Task: estimate the HISS result for a Si dangling bond (three O back bonds) near the SiO₂/Si(001) interface (model 4) (z = 3.8 Å into amorphous SiO₂, with z = 0 at interface 1) (remark: one site in one model; shallow levels aren't counted).
Answer: single stable charge state over the full range of EF in the Si gap 1 e

Task: estimate the HSE06 result for oxygen vacancy near the Si₄O₅N₂/Si(001) interface (a-Si₄O₅N₂ side, 0.6 Å from interface 1, site with 2 Si nearest neighbors) (remark: one site in one model; shallow levels aren't counted).
Answer: single stable charge state over the full range of EF in the Si gap 0.00 e

Task: estimate the r2SCAN result for a Si dangling bond (backed by two Si and one O) with added F near the interface of HfO2/nitrided SiO2 on Si(001) (0.4 Å deep in Si, interface 4, bottom Si(001)/SiO₂ interface) (remark: one site in one model; shallow levels aren't counted; a lower structure may be missing).
Answer: single stable charge state over the full range of EF in the Si gap 0.00 e

Q: What does r2SCAN give for Si_db + Cl (site back-bonded to three Si) near the interface of a HfO₂ film on a Si(001) substrate (0.6 Å below the upper HfO₂/Si(001) interface (interface 1), in the Si) (remark: one site in one model; shallow levels aren't counted; a lower structure may be missing)?
A: The single stable charge state over the full range of EF in the Si gap is 0.00 e.